Calculations on C₈H₆Cl₂O₂ (space group No. 2) with r2SCAN+rVV10 shifted to the HSE06 gap yield an onset of direct absorption at 1 per μm of 4.54 eV, a calculated onset above band gap of 0.17 eV, an onset of direct absorption at 10 per μm of 4.54 eV, a direct absorption at 589 nm of 0.00 per μm and an efficiency of an ideal solar cell 0.5 μm thick by direct absorption of 0.0 %.
With r2SCAN shifted to the HSE06 gap, we obtain for Sr₄N₂BrCl (space group No. 10) an onset of direct absorption at 1 per μm of 2.94 eV, a calculated onset above band gap of 0.04 eV, an onset of direct absorption at 10 per μm of 3.65 eV, a direct absorption at 589 nm of 0.00 per μm and an efficiency of an ideal solar cell 0.5 μm thick by direct absorption of 5.3 %.
Calculations on NaB12CP (space group Ima2) with r2SCAN shifted to the HSE06 gap yield an onset of direct absorption at 1 per μm of 4.26 eV, a calculated onset above band gap of 0.87 eV, an onset of direct absorption at 10 per μm of 4.97 eV, a direct absorption at 589 nm of 0.00 per μm and an efficiency of an ideal solar cell 0.5 μm thick by direct absorption of 0.0 %.
Calculations on KCuThSeS2 (space group Cmcm) with r2SCAN+rVV10 shifted to the HSE06 gap yield an onset of direct absorption at 1 per μm of 3.23 eV, a calculated onset above band gap of 0.47 eV, an onset of direct absorption at 10 per μm of 3.73 eV, a direct absorption at 589 nm of 0.00 per μm and an efficiency of an ideal solar cell 0.5 μm thick by direct absorption of 2.5 %.
Calculations on CsYSiO₄ (space group No. 11) with r2SCAN shifted to the HSE06 gap yield an onset of direct absorption at 1 per μm of 6.61 eV, a calculated onset above band gap of 0.38 eV, an onset of direct absorption at 10 per μm of 7.38 eV, a direct absorption at 589 nm of 0.00 per μm and an efficiency of an ideal solar cell 0.5 μm thick by direct absorption of 0.0 %.
Calculations on monoclinic double perovskite Sr₂YbNbO₆ with r2SCAN shifted to the HSE06 gap yield an onset of direct absorption at 1 per μm of 4.90 eV, a calculated onset above band gap of 0.03 eV, an onset of direct absorption at 10 per μm of 7.16 eV, a direct absorption at 589 nm of 0.00 per μm and an efficiency of an ideal solar cell 0.5 μm thick by direct absorption of 0.0 %.
With r2SCAN shifted to the HSE06 gap, we obtain for CsGaCr₂O₈ (space group No. 164) an onset of direct absorption at 1 per μm of 4.04 eV, a calculated onset above band gap of 0.17 eV, an onset of direct absorption at 10 per μm of 4.16 eV, a direct absorption at 589 nm of 0.00 per μm and an efficiency of an ideal solar cell 0.5 μm thick by direct absorption of 0.0 %.
Calculations on La2HgO4 (space group C2/m) with r2SCAN shifted to the HSE06 gap yield an onset of direct absorption at 1 per μm of 4.26 eV, a calculated onset above band gap of 0.46 eV, an onset of direct absorption at 10 per μm of 4.67 eV, a direct absorption at 589 nm of 0.00 per μm and an efficiency of an ideal solar cell 0.5 μm thick by direct absorption of 0.0 %.
Calculations on huntite-type thulium aluminium borate with r2SCAN shifted to the HSE06 gap (remark: 4f levels left out) yield an onset of direct absorption at 1 per μm of 7.71 eV, a calculated onset above band gap of 0.08 eV, an onset of direct absorption at 10 per μm of 8.35 eV, a direct absorption at 589 nm of 0.00 per μm and an efficiency of an ideal solar cell 0.5 μm thick by direct absorption of 0.0 %.
With r2SCAN shifted to the HSE06 gap, we obtain for barium magnesium orthosilicate (BaMgSiO₄) (space group No. 173) an onset of direct absorption at 1 per μm of 6.71 eV, a calculated onset above band gap of 0.81 eV, an onset of direct absorption at 10 per μm of 7.22 eV, a direct absorption at 589 nm of 0.00 per μm and an efficiency of an ideal solar cell 0.5 μm thick by direct absorption of 0.0 %.
With r2SCAN shifted to the HSE06 gap, we obtain for Rb2ScF5 (space group C2/m) an onset of direct absorption at 1 per μm of 9.25 eV, a calculated onset above band gap of 0.04 eV, an onset of direct absorption at 10 per μm of 9.65 eV, a direct absorption at 589 nm of 0.00 per μm and an efficiency of an ideal solar cell 0.5 μm thick by direct absorption of 0.0 %.
With r2SCAN+rVV10 shifted to the HSE06 gap, we obtain for C4H6ClLiN2 (space group Pca21) an onset of direct absorption at 1 per μm of 6.25 eV, a calculated onset above band gap of 0.10 eV, an onset of direct absorption at 10 per μm of 6.65 eV, a direct absorption at 589 nm of 0.00 per μm and an efficiency of an ideal solar cell 0.5 μm thick by direct absorption of 0.0 %.